wolframite-type InTaO₄, under biaxial strain of +1% in the (010) plane
functional: DFT-HSE06
onset of strong absorption (10 per μm): 5.620 eV
reflectance at 589 nm: 12.27 %
refractive index at 589 nm: 2.078
extinction coefficient at 589 nm: 0.000
refractive index at 193 nm: 3.112
extinction coefficient at 193 nm: 0.860